{"compound": "UFe2P2", "space_group": "P4/nmm", "system": "(001) in-plane biaxial strain of +1.5%, no out-of-plane cell relaxation", "method": "PBEsol+SOC", "density of states within about 0.2 eV of the Fermi level [states/eV per atom]": 1.287, "largest spin moment on one atom [μB]": 0.125, "largest orbital moment on one atom, in size [μB]": 0.166}
{"compound": "BiGaAs2", "space_group": "R3m", "method": "r2SCAN+rVV10", "formation energy [eV per atom]": 0.02}
{"compound": "Mg4La4BiAs3O2", "space_group": "Amm2", "method": "r2SCAN+D3(BJ)-ATM", "volume [Å³ per atom]": 21.2}
{"compound": "ZrIr6Al", "space_group": "P4/mmm", "system": "+2% strain applied along the [001] axis", "method": "WC", "density of states within about 0.2 eV of the Fermi level [states/eV per atom]": 0.882}